formula & space group & case & theory & remark & result \\
\hline
gas-phase ligand-exchange reaction Ga(CH$_3$)$_3$ + SiH(CH$_3$)$_3$ → GaH(CH$_3$)$_2$ + Si(CH$_3$)$_4$ & - & - & PW6B95-D3(BJ)//ωB97X-D3(BJ) & not checked against measurements & enthalpy change from reactants to products at 298 K -12.7 kJ mol⁻¹ \\
amorphous InGaZnO4 of low density (5.53 g/cm³) & - & Zn atom (bonded to 4 O; 3.76 Å from the defect) at an O vacancy holding one H (charge +1; as H on metal; the missing O was bonded to 1 Ga and 3 Zn; nearest metals Ga at 1.9 Å, Zn at 2.1 Å, Zn at 2.7 Å, Zn at 3.3 Å and Zn at 3.4 Å) & LAK on r²SCAN geometries & such values missed their lab check; a learned potential made the glass; the sign means little, as η is near 1 & ⁶⁷Zn quadrupole coupling constant (C_Q) 26.3 MHz \\
F-adsorbed Mo(100) (θ = 1.3 F/nm², initially adsorbate-free surface) & - & reaction 1/2 F2(g) → F(surface), simulation cell with a 0.79 nm² cross-section parallel to the surface & r²SCAN+rVV10 & this method missed its lab check; a rebuilt layer, which a real surface needn't reach; r2SCAN+rVV10's magnetism here may be an artefact & average ΔE of reaction over the coverage range from zero to the present coverage -4.61 eV \\
gaseous BiH & - & name: bismuth monohydride & ωB97M-V without VV10//ωB97X-D3(BJ) & not checked against measurements & rotationally averaged electronic polarisability in the static limit 7.57 Å³ \\
reaction of F⁻(aq) with the low-k SiOCH model cluster Si(CH$_3$)$_2$(OH)-CH$_3$ that breaks the Si–C bond & - & 3 more waters included explicitly, 1 mol dm⁻³ etchant, proceeds directly with no adduct & r²SCAN-D4/SMD//B3LYP-D4 & this method missed its lab check & Gibbs free energy of association of the separated reactants into the reactant complex at 25 °C 21.2 kJ mol⁻¹; Gibbs energy of the transition state relative to the separated reactants (Si-F forms, Si-C breaks and H transfer, 25 °C) 162.7 kJ/mol; relative free energy of the product complex (PC) at 25 °C, with the sum of the isolated reactants set to zero -66.2 kJ mol⁻¹ \\
Al self-diffusion along the Σ3 (112)[1-10] symmetric tilt grain boundary in fcc Al & - & - & PBEsol & the same calculation in r2SCAN missed its lab check & Al vacancy migration energy along [1$\bar{1}$0] 0.35 eV; Al vacancy migration energy along [11$\bar{1}$] 0.49 eV; Al self-interstitial migration energy along [1$\bar{1}$0] 0.31 eV; Al self-interstitial migration energy along [11$\bar{1}$] 0.33 eV \\
hydroxylated monoclinic ZrO2(-111), with 4.5 bridging OH per nm² & - & surface Zr atom (bonded to 6 O, and to O of the adsorbate; 1.8 Å below the adsorbate-free surface's top heavy atom) beside intact adsorbed MoO2Cl2, coverage 0.75 per nm² & PBEsol ΔSCF on r²SCAN+rVV10 geometries & its lab check passed, but had no case like this; a bond of the surface opens; less sure for a transition metal in a compound & XPS chemical shift of Zr 3d5/2 from the substrate component 0.11 eV \\
superlattice of alternating (111) layers of perovskite SrTiO$_3$ and CaHfO$_3$ & - & 2 and 2 cation planes in turn, stress-free, space group R3 & r²SCAN+rVV10 & not checked against measurements & mean bond distance around Hf 2.065 Å; shortest nearest-neighbour bond length at Hf sites 2.020 Å; effective co-ordination number of hafnium 5.9; maximum deviation of hafnium from its ideal crystallographic position 0.11 Å; maximum deviation of oxygen from its ideal crystallographic position 0.52 Å \\
IrAl & Pm$\bar{3}$m, no. 221 & Co substituting for Ir at the (110) antiphase boundary, fault vector 1/2[1$\bar{1}$1], slid laterally off the ideal configuration & r2SCAN & not checked against measurements; the reference site may not be converged & E$_{seg}$ at the site nearest the fault plane, negative for binding 0.383 eV; E$_{seg}$ at the most stable site near the fault, negative for binding 0.325 eV \\
gas-phase ion-pair formation e⁻ + Co(MeCp)(CO)2 → Co(MeCp)(CO)⁻ + CO⁺ + e⁻ & - & - & PBE0-D3(BJ)//ωB97X-D3(BJ) & not checked against measurements; the double hybrid and the other functionals disagree & thermochemical threshold at 0 K 14.60 eV \\
TiN & Fm-3m & Si migration by the interstitial mechanism & r2SCAN & - & silicon Bader net charge in the minimum-energy state 2.98 e; Si magnetic moment in the lowest-energy configuration 0.0 μ_B; relaxation volume in the lowest-energy state 18.1 Å³; shortest Si–N interatomic distance in the most stable configuration 1.72 Å \\
a free-standing (001) film of 6 cation layers cut from polar orthorhombic (Pca21) HfO2 & - & polar axis c, 1×2 cell, with 2 × (OH⁻ added on the positive face and H⁺ added on the negative face), doped with 2 Sc for Hf and 1 O vacancy per 52 Å² cell, dopants in the middle layers & one-shot HSE06 on r²SCAN+rVV10 orbitals and geometries & not checked against measurements; sensitive to the arrangement of H; the k-mesh can miss a band edge & ionisation energy E$_I$ on the P+ side 7.45 eV; E$_{vac}$ − E$_{VBM}$ at the negative polar surface 7.83 eV; P+ surface electron affinity 1.97 eV; P− surface electron affinity 2.36 eV; computed E$_{gap}$ (counting any surface states) 5.48 eV \\
the reaction CH3CH2CH2CH3* → CH3CH2CH2CH2* + H* on Rh(211) & - & - & r²SCAN+rVV10//rev-vdW-DF2 & not checked against measurements; the slab's lower magnetic state isn't used & reaction energy for separately adsorbed reactants and products -0.35 eV \\
CH$_3$CHC_ad → CH$_2$CHC_ad + H_ad on δ-Ni$_2$Si (100) (Ni-terminated, axes b < a < c) & - & - & harmonic transition-state theory on r²SCAN+rVV10//rev-vdW-DF2 & the same calculation in rev-vdW-DF2 missed its lab check on barriers & log10 of the rate constant of the forward reaction in s⁻¹ at 200 °C 4.0; log10 of the rate constant of the forward reaction in s⁻¹ at 300 °C 5.5; log10 of the rate constant of the forward reaction in s⁻¹ at 400 °C 6.5; log₁₀(k_−1/s⁻¹), reverse step, per site with θ = 1 for each reacting adsorbate, T = 300 °C 6.7 \\
wurtzite ZnO containing 4.17 at.% cadmium relative to total cations & - & fully relaxed, single Zn$_{46}$Cd$_2$O$_{48}$ SQS, single domain & PBEsol & the same calculation in r2SCAN+rVV10 missed its lab check & piezo coefficient d33 12.4 pm/V; piezo coefficient d31 -6.2 pm/V; piezo coefficient d15 -14.4 pm/V; d33,f piezo coefficient of a clamped thin film (c-axis direction) 5.98 pm/V \\
Ti(CH$_3$C(CH$_2$)CH$_3$)(CH$_3$)Cl$_2$ on Al-terminated Al$_3$Ti(110) & - & - & rev-vdW-DF2 & - & shortest Ti(adsorbate)–Ti(surface) bond length 2.71 Å; shortest interfacial Ti–Al bond, adsorbate Ti to surface Al 2.71 Å; shortest interfacial C–Al bond, adsorbate C to surface Al 2.09 Å; shortest interfacial Cl–Al bond, adsorbate Cl to surface Al 2.35 Å; longest Ti-C bond length in the adsorbate 2.43 Å; max. C-C bond length (adsorbate) 1.55 Å \\